First-principles data

According to our DFT code (r2SCAN), a crystal of AlN with beryllium doping of 10^16.5 per cm³, thermally annealed at 650 °C following 650 °C growth at anion share 1 under hydrogen at 10^0 bar (remark: hydrogen from H2 or its compound with the anion, whichever gives it the lower chemical potential) has a Fermi level at 300 K of 0.254 eV and an acceptor level of 0.284 eV. According to HSE06, Al2SbAs (I-42d) has a theoretical band gap of 1.8 eV. According to r2SCAN, Ni3Ga4 intermetallic (P4/mmm) has a density of 8.22 g/cm³, an energy above competing phases of 70 meV/atom, a cohesive energy of 3.97 eV/atom and a states at Fermi level of 0.42 per eV per atom. At the DFT code (PBEsol) level, SiC: 4H-SiC with 1 C, 1 N and 1 O added, and 2 Si removed, structure 439310 shows an energy from the start of -14.91 eV. At the r2SCAN level, LiMo2Ni7 intermetallic (C2/m) shows a volume of 12 Å³/atom. According to r2SCAN, CuZn intermetallic (P4/nmm) has a net magnetic moment of 0.0 μB/atom. At the VASP (PBEsol) level, the (10-11) twin grain boundary of ruthenium with two Si impurity atoms shows a work of separation of 5.32 J/m², an embrittling potency of 0.754 eV per solute and a boundary expansion of 0.902 Å. According to our DFT code (PBEsol), Si: silicon with 1 B and 1 Si added, structure 6df081 has an energy from the start of 0.22 eV. According to r2SCAN, Ho2Ni2Al intermetallic (Immm) has a volume of 18 Å³/atom. At the PBE level, PtIn3 intermetallic (P42/mnm) shows a volume of 25 Å³/atom. According to HSE06 multiphonon and radiative capture coefficients in Shockley-Read-Hall statistics, a 4 nm layer of Ga22In14N36:Hg has a log10 of the SRH lifetime of -4.44 s. At the PBE level, FeCo3Ni2 (Pmm2) shows a largest atomic moment of 2.67 μB, a magnetisation of 1.55 T, a size of the spin polarisation at Fermi level of 69 % and a lead of parallel spins over the best other order of 63 meV per magnetic atom.